Formula, Case, Theory, Distance from the S solute to the nearest Al atom [Å], Distance from the S solute to the nearest Sc atom [Å], Voronoi volume of the S solute [Å3]
S on the Al sublattice at the Σ5 (310)[001] symmetric tilt GB of Cu3Au-type Al3Sc, "most stable site, solute coverage of 1 atom per 1.06 nm²", DFT-r2SCAN, 2.29, 2.58, 16.4